Computed values

r2SCAN run on FeRh2Al3 (P4/mmm) finished: log-log slope of magnetic moment versus volume = 3.10, inverse volume compressibility = 159 GPa